Calculated properties

With r²SCAN on r²SCAN+rVV10 geometries, we obtain for an F atom (in F4Mo; bonded to Mo; F-Mo 1.85 Å; one of 2 alike) of reacted MoF6 (split into F4MoO (with O from the slab, on O and Ti) and 2 × F (on Ti)) on bare r-TiO2(110) (rutile phase) (coverage = 0.87/nm2) (remark: other products may be lower) a ground-state QTAIM charge of F of -0.57 e, a Bader charge of F with the core hole (hole charge included) of 0.06 e, an adsorbate Bader electron gain in the core-hole state (overstates charge transfer) of 0.41 and a spread of initial-state F 1s binding-energy shifts over like sites (maximum minus minimum) of 0.88 eV.